At the HSE level, PbPd2Ce2(100) surface (P4/mbm) (11.7 Å thick film) shows a WF of 2.75 eV.